First-principles data

Compound & Case & Method & Remark & Result \\
\hline
amorphous InGaZnO4 & In atom (neighbours O at 1.99, 2.02, 2.07 and 2.23 Å; nearest metal Zn at 2.97 Å; 2.47 Å from the defect) at an O vacancy (charge +2; the missing O was bonded to 1 In, 1 Ga and 1 Zn; nearest metals Ga at 2.1 Å, Zn at 2.1 Å, In at 2.5 Å, Ga at 3.0 Å and Zn at 3.4 Å) & HSE06 on r2SCAN geometries & such values missed their lab check, which had only other elements; a learned potential made the glass & nuclear quadrupole interaction constant C_Q(¹¹⁵In) 412 MHz; EFG tensor asymmetry 0.87 \\
Cu2O(100) with 5.6 bridging OH per nm² (a model of copper's native oxide) & reaction RuCp2 → C10H9Ru* + H* (by C-H scission, and then H2O leaves to the gas, taking the surface's OH with it; RuCp2 = bis(cyclopentadienyl)ruthenium), 1.43 nm² cell & HSE06-D3(BJ)//r2SCAN+rVV10 & not checked against measurements; the gaseous product is hardly bound there & energy of the adsorbed products relative to the separated reactants 0.30 eV \\
gaseous Ti(NH2)(NMe2) & name: amido(dimethylamido)titanium & ωB97M-V without VV10//ωB97X-D3(BJ) & not checked against measurements; a structure keeps a stray imaginary mode & rotationally averaged electronic polarisability in the static limit 15.9 Å³ \\
amorphous SiO2 film surface with an areal OH density of 4.1/nm² & reaction C4H11O3Si* + H* → Si(nBu)(OH)3 at a full inhibitor layer of butyltrihydroxysilane (bound by Si(nBu)(OH)3 + H* → SiC4H11O2* + H2O; 2.8 per nm²), 1.45 nm² surface unit cell & r2SCAN+rVV10 & one patch of a glass that a learned potential made; the saddle covers only part of the step; the slab has a lower form & H–O separation at the saddle point for the bond that forms 0.96 angstrom; O–Si separation at the saddle point for the bond that forms 1.68 angstrom; O–H separation at the saddle point for the bond that breaks 2.01 angstrom; O–Si separation at the saddle point for the bond that breaks 2.57 angstrom; lower bound on the imaginary frequency of the transition state 85 cm-1; zero-point energy (ZPE) correction to the activation barrier -0.06 eV \\
a free-standing (010) film of 3 cation layers cut from monoclinic (P21/c) ZrO2 & bare & HSE06 on r2SCAN+rVV10 geometries & not checked against measurements; it may have no barrier to the lower form; only metastable; the k-mesh can miss a band edge & electron affinity from the bulk CBM, averaged over both surfaces 3.70 eV \\
HF attack on AlF2(H2O)3-F with Al–F cleavage in water & 3 additional explicit waters, etchant concentration 1 mol/L, via initial coordination of the entering group to the metal & LC-ωPBE-D3(BJ)/SMD//B3LYP-D4 & this method missed its lab check & Gibbs energy change ΔG for forming the prereaction complex from the separated reactants at 25 °C 0.7 kJ/mol; free energy of TS1 (Al–F formation with H transfer) relative to the isolated reactants at 25 °C 26.2 kJ/mol; ΔG(INT) relative to isolated reactants (bond unbroken, new metal-bound group other than H₂O, T = 25 °C) -4.6 kJ/mol; ΔG‡ of the second TS (Al–F scission with H transfer, 25 °C) measured from the separated reactants 26.4 kJ/mol; Gibbs energy ΔG of the post-reactive complex relative to the reactants at infinite separation (25 °C) 9.4 kJ/mol \\
elemental silicon & As_{i} defect, net spin moment: 0 μB for charge +1, 1 μB for charge 0 & r2SCAN & this method missed its lab check & (+/0) level relative to the valence band maximum 0.13 eV; donor ionization energy (+/0) 0.65 eV \\
bare Co(0001) & F atom (bonded to 3 Co of the surface; one of 3 alike) of reacted NF3 (split into N (on Co) and 3 × F (on Co)), coverage 1.19 per nm² & r2SCAN ΔSCF on r2SCAN+rVV10 geometries & not checked against measurements; other products may be lower & F 1s CLS vs. N-bonded F in gas-phase NF3 (WF of the adsorbate-free surface added) -6.01 eV; initial-state contribution to the F 1s core-level shift relative to F bonded to N in gas-phase NF3, with the work function of the adsorbate-free surface added -2.20 eV; F 1s core-level shift minus its initial-state part, both relative to F bonded to N in gas-phase NF3 and with the adsorbate-free surface work function added -3.81 eV \\
Cl at the Σ5 (001) twist GB in bcc Mo & replacing molybdenum 0.2 Å from the grain-boundary plane, one solute atom for every 0.99 nm² & r2SCAN & this method missed its lab check & E_seg vs. substitutional solute in bulk Mo (E_seg < 0: segregation favored) -2.11 eV \\
substitutional Mn on Cu sites at the (112)[1-10] symmetric tilt grain boundary of θ-phase CuAl2 & solute coverage of one atom per 0.83 nm² & RPBE & not checked against measurements; the fracture surfaces are metastable & change in ideal work of separation per segregant atom, Rice-Wang thermodynamic model, segregant at its most favourable site on either fracture surface (negative if embrittling) 0.34 eV \\
180° DW on (100) in o-Hf0.5Zr0.5O2 (Pca21) & with the tetragonal pattern kept and the polar layers in register, cations ordered in planes that alternate along c, at +1% biaxial strain across the polar axis & r2SCAN+rVV10 & not checked against measurements & polarization jump across the domain wall, O kept within its cation tetrahedron 100.6 μC/cm2; wall-normal expansion 3 pm \\
gas-phase reaction V(NtBu)I3 → V(NtBu)I2 + I & - & r2SCAN-D4//PBE0-D3(BJ) & - & bond dissociation energy at 298 K (as an enthalpy) 234.8 kJ/mol \\